First-principles data

[HSE06@PBE] TaNbO5 (Pm, No. 6), at 2.5 GPa: theoretical band gap = 3.71 eV